Calculated properties

zinc-blende SiC, N_C-B_Si complex, lowest formation energy configuration for each q by DD-r2SCAN (remark: not checked against measurements) => minimum principal component of the elastic dipole tensor for q = 0 (positive = expansive) -15.3 eV, median of the three elastic dipole tensor eigenvalues for the defect with charge 0 (positive when the crystal tends to expand) -15.3 eV, largest eigenvalue of the defect force-dipole tensor at charge 0 (positive when the defect expands the lattice) 0.0 eV
theta-TaN, S_N defect by GGA-PBEsol (remark: not checked against measurements) => lowest principal value of the force dipole tensor (positive when it dilates the crystal) 18.9 eV, intermediate eigenvalue of the elastic dipole tensor (positive for lattice expansion) 18.9 eV, largest principal value of the elastic dipole tensor (positive for lattice expansion) 20.4 eV
zinc-blende Si0.5Ge0.5 (space group F-43m), Y_Si defect, atomically ordered alloy, global-minimum geometry for each charge state q by HSE (remark: not checked against measurements) => lowest diagonal component of the elastic dipole tensor in its principal axes, for charge state -1 and a Fermi level at the valence band edge (positive if it swells the crystal) 3.6 eV, middle of the three eigenvalues of the elastic dipole P, charge state q = -1, Fermi level pinned at the VBM, P > 0 for expansion 8.4 eV, most positive principal value of the elastic dipole tensor for charge state -1, Fermi level pinned at the VBM (positive for an expansive defect) 8.4 eV
wurtzite BeO, V_O-N_O complex, in the energetically most favorable arrangement on its migration route by HSE (remark: a rival form or path lies close; not checked against measurements) => lowest diagonal component of the elastic dipole tensor in its principal axes, for charge state +1 and a Fermi level at the valence band edge (positive if it swells the crystal) 7.9 eV, middle of the three eigenvalues of the elastic dipole P, charge state q = +1, Fermi level pinned at the VBM, P > 0 for expansion 8.2 eV, most positive principal value of the elastic dipole tensor for charge state +1, Fermi level pinned at the VBM (positive for an expansive defect) 12.4 eV